Computed values

At the r²SCAN+rVV10 level, the reaction N-H* + Mn(iPr-amd)2 → N-Mn(iPr-amd)* + HiPr-amd (Mn(iPr-amd)2 = bis(N,N'-diisopropylacetamidinato)manganese) on amorphous Si$_3$N$_4$ with 4.3×10¹⁴ cm⁻² NH$_2$ and 4.3×10¹⁴ cm⁻² NH (surface cell area 2.33 nm²) (remark: its edge-sharing tetrahedra may be unusually reactive; one patch of a glass that a learned potential made; the slab has a lower form) shows a length of the new Mn-N bond in the product of 1.98 Å.